DFT results

## diamond-cubic Ge, gold at a substitutional site, total magnetic moment 1 μB for q = 0 and 0 μB for q = -1
HISS results
remark: the spin is unsure; such values missed their lab check
spectral width of the emission at T = 0 K (e⁻ capture, initial q = 0): 0.09 eV
emission FWHM at 0 K for hole capture in charge state -1: 0.04 eV